Computed values

A (100) slab of tetragonal ZnNiHf₂N [P4/nmm, #129] (13.6 Å thick layer) was studied in r²SCAN+rVV10, where its electron work function equals 3.87 eV. Within r²SCAN+D3(BJ), monoclinic Sc₂Sb₂S₃Te₃ [Pm, #6] (remark: doubtful: the gap is so narrow that the bands may be inverted) is found to have an electron band mass of 0.49 mₑ. A (010) slab of monoclinic NiCo₂TiSi₂ [P2₁/m, #11] (5.4 Å thick layer) was studied in HSE06, where its computed E_gap equals 0.00 eV. Within HISS, a (001) slab of orthorhombic NiZrSi₂ [Cmcm, #63] (5.7 Å thick layer) is found to have an electron work function of 4.61 eV. Within r2SCAN, the neutral Au vacancy (VAu) (site 4 of 4) in triclinic Al₃Au₈La₃ [P-1, #2] (28-atom simulation cell) is found to have an average outward movement of the atoms coordinating the defect site of -0.031 Å and a largest host-atom relaxation distance of 0.129 Å. Within r2SCAN, a (001) film of HfCdF₆ (approx. thickness 8 Å, Cl instead of the outermost F) is found to have an E_vac − E_CBM of 4.32 eV. Within LDA, a (110) slab of tetragonal Al₃AgNi₂ [P4/mmm, #123] (8.1 Å thick layer) (remark: doubtful: it includes the strain energy of another functional's geometry) is found to have a surface energy γ of 1.78 J/m². Within r2SCAN, monoclinic Pd₂SeS₃ [P2₁, #4] is found to have a lattice parameter along the a axis of 5.650 Å, a b lattice parameter of 5.541 Å, a unit-cell edge length c of 8.009 Å, a calculated density of 5.139 g/cm^3, a mean nearest-neighbour distance of 2.224 Å and a cell angle beta (conventional cell) of 90.07 degrees. Within HISS, a (11-20) slab of rhombohedral CuGdO₂ [R-3m, #166] (3.6 Å thick layer) is found to have a highest spin magnetic moment among all atomic sites of 6.882 μB. As on the W site (AsW) in huanzalaite (magnesium tungstate) (site fraction 1/8) was studied in r2SCAN, where its total magnetization of the cell equals 1 μB and its highest spin magnetic moment among all atomic sites equals 0.361 μB. The neutral Ga vacancy (VGa) (site 2 of 3) in monoclinic Ga₃In₂P₄As [Cm, #8] (30-atom host supercell, chemical potentials taken from the elemental phases) was studied in LDA (remark: doubtful: it includes the strain energy of another functional's geometry), where its formation energy equals 4.27 eV. Within AM05, a (001) slab of tetragonal YMgGe [I4/mmm, #139] (22.7 Å thick layer) is found to have a surface energy γ of 1.00 J/m². Within r²SCAN+rVV10, a (11-20) slab of rhombohedral AlCu₅Co [R3m, #160] (5.1 Å thick layer) is found to have a spin polarization near the Fermi level of -21.45 % and a highest spin magnetic moment among all atomic sites of 2.097 μB. Within PBEsol, a (101) slab of tetragonal Zn₄Cu₄Ca [I4/m, #87] (11.4 Å thick layer) is found to have a DOS within ~0.2 eV of E_F of 0.429 states/eV per atom. Within PBEsol, a (110) slab of monoclinic NiVGe [P2₁/m, #11] (11.3 Å thick layer) is found to have a surface energy γ of 2.32 J/m². Within SCAN+rVV10, the neutral Se vacancy (VSe) (site 2 of 3) in monoclinic Hf₄SSe₃Te₄ [Pm, #6] (24-atom simulation cell) is found to have a DOS within ~0.4 eV of E_F of 0.312 states/eV per atom.